* hexagonal CaAuBi (P6$_{3}$mc): r²SCAN conductivity mass with 10²⁰ electrons per cm³ at 300 K 0.21 mₑ, conductivity mass with 10²⁰ holes per cm³ at 300 K 0.19 mₑ, two-signed Seebeck coefficient at 300 K 0 μV/K, complexity factor with 10²⁰ electrons per cm³ at 300 K 7.8, complexity factor with 10²⁰ holes per cm³ at 300 K 3.4
* tetragonal MgZrNi$_{2}$Bi$_{2}$ (I$\bar{4}$2d), temperature: 300, doping: 20: r²SCAN with spin-orbit coupling conductivity mass with 10²⁰ electrons per cm³ at 300 K 0.95 mₑ, peak power factor with electrons at 300 K for 10 fs 16.4 μW/(cm K²), peak power factor with electrons at 300 K for 10 fs along the best axis 18.2 μW/(cm K²), conductivity mass with 10²⁰ holes per cm³ at 300 K 0.57 mₑ, peak power factor with holes at 300 K for 10 fs 3.9 μW/(cm K²), peak power factor with holes at 300 K for 10 fs along the best axis 4.1 μW/(cm K²)
* vacancy-ordered double perovskite cesium platinum iodide, temperature: 300, doping: 20: r²SCAN with spin-orbit coupling conductivity mass with 10²⁰ electrons per cm³ at 300 K 0.44 mₑ, peak power factor with electrons at 300 K for 10 fs 7.3 μW/(cm K²), peak power factor with electrons at 300 K for 10 fs along the best axis 7.3 μW/(cm K²), conductivity mass with 10²⁰ holes per cm³ at 300 K 1.21 mₑ, peak power factor with holes at 300 K for 10 fs 11.1 μW/(cm K²), peak power factor with holes at 300 K for 10 fs along the best axis 11.1 μW/(cm K²)
* NaGeAs (R3m), temperature: 300, doping: 20: r²SCAN conductivity mass with 10²⁰ electrons per cm³ at 300 K 0.28 mₑ, complexity factor with 10²⁰ electrons per cm³ at 300 K 6.7, peak power factor with electrons at 300 K for 10 fs along the best axis 18.6 μW/(cm K²), conductivity mass with 10²⁰ holes per cm³ at 300 K 0.40 mₑ, complexity factor with 10²⁰ holes per cm³ at 300 K 5.5, peak power factor with holes at 300 K for 10 fs along the best axis 39.2 μW/(cm K²)
* cubic La$_{4}$AsP$_{3}$ (Pm$\bar{3}$m), temperature: 300, doping: 20: r²SCAN conductivity mass with 10²⁰ electrons per cm³ at 300 K 0.21 mₑ, complexity factor with 10²⁰ electrons per cm³ at 300 K 3.9, peak power factor with electrons at 300 K for 10 fs along the best axis 7.7 μW/(cm K²), conductivity mass with 10²⁰ holes per cm³ at 300 K 0.46 mₑ, complexity factor with 10²⁰ holes per cm³ at 300 K 2.4, peak power factor with holes at 300 K for 10 fs along the best axis 6.8 μW/(cm K²)
* hexagonal Nb$_{2}$BeBP (P$\bar{6}$m2), temperature: 300, doping: 20: r²SCAN with spin-orbit coupling conductivity mass with 10²⁰ electrons per cm³ at 300 K 0.69 mₑ, conductivity mass with 10²⁰ holes per cm³ at 300 K 0.35 mₑ
* KLiZn2Bi2 (P-3m1), temperature: 300, doping: 20: r²SCAN with spin-orbit coupling conductivity mass with 10²⁰ electrons per cm³ at 300 K 0.15 mₑ, peak power factor with electrons at 300 K for 10 fs 11.9 μW/(cm K²), peak power factor with electrons at 300 K for 10 fs along the best axis 17.6 μW/(cm K²), conductivity mass with 10²⁰ holes per cm³ at 300 K 0.21 mₑ, peak power factor with holes at 300 K for 10 fs 26.1 μW/(cm K²), peak power factor with holes at 300 K for 10 fs along the best axis 37.6 μW/(cm K²)
* hexagonal NaCaBi (P6$_{3}$/mmc), temperature: 300, doping: 20: r²SCAN conductivity mass with 10²⁰ electrons per cm³ at 300 K 0.29 mₑ, complexity factor with 10²⁰ electrons per cm³ at 300 K 2.0, peak power factor with electrons at 300 K for 10 fs along the best axis 2.9 μW/(cm K²), conductivity mass with 10²⁰ holes per cm³ at 300 K 0.27 mₑ, complexity factor with 10²⁰ holes per cm³ at 300 K 1.1, peak power factor with holes at 300 K for 10 fs along the best axis 9.8 μW/(cm K²)
* TiCoBeAl (F-43m), temperature: 300, doping: 20: r²SCAN conductivity mass with 10²⁰ electrons per cm³ at 300 K 2.00 mₑ, complexity factor with 10²⁰ electrons per cm³ at 300 K 3.4, peak power factor with electrons at 300 K for 10 fs along the best axis 20.7 μW/(cm K²), conductivity mass with 10²⁰ holes per cm³ at 300 K 1.16 mₑ, complexity factor with 10²⁰ holes per cm³ at 300 K 10.4, peak power factor with holes at 300 K for 10 fs along the best axis 47.4 μW/(cm K²)